Computed values

1. (100)-oriented orthorhombic Hf0.5Zr0.5O2 on amorphous SiO2, O atom (bonded to 1 Si at 1.63 Å and 1 Zr at 2.02 Å with an angle of 164°; at the interface) in a stack: HSE06 ΔSCF (remark: atoms' shifts narrowly missed their lab check; one small model of the interface; the alloy is an ordered stand-in) core-level O 1s binding-energy shift (relative to the mean line inside the orthorhombic Hf0.5Zr0.5O2) 0.40 eV
2. α-quartz SiO2 (P3221), interstitial O, net spin 1 μB at charge +1 and 0 μB at charge 0, in a metastable form at charge +1: DD-r²SCAN (remark: such values missed their lab check) emission width at 0 K (electron capture at charge +1) 0.79 eV
3. an O vacancy with added NH near the interface of amorphous Al2O3 on bixbyite In2O3(001), 0.0 Å into the bixbyite In2O3 from interface 1: TASK (remark: one site in one model; shallow levels aren't counted) stable charge across the gap of bixbyite In2O3 0.00 e
4. cubic Al (Fm-3m, #225), sulfur replacing aluminum at the intrinsic stacking fault on the (111) plane, vs. its position in the bulk host: r²SCAN (VASP) (remark: not checked against measurements; a lower structure may be missing) site energy (1.2 Å from the fault's middle, in hexagonal stacking) -0.339 eV, site energy (3.5 Å from the fault's middle, in cubic stacking) -0.087 eV, site energy (5.8 Å from the fault's middle, in cubic stacking) -0.084 eV, site energy (10.4 Å from the fault's middle, in cubic stacking) 0.009 eV